We ran RPBE on Sn_Al at the Σ3 (111)[1-10] STGB in CsCl-type RhAl (A = 0.61 nm² per solute) (remark: not checked against measurements) and found that its segregation energy from a substitutional site in bulk RhAl (negative if bound) (most stable site) is -0.72 eV.